## Ta3SiGe4 (space group P-43m)
DFT (LDA) results
remark: doubtful: it includes the strain energy of another functional's geometry
ΔE_mix vs. F-43m SiGe and F-43m TaGe: 98.32 meV per atom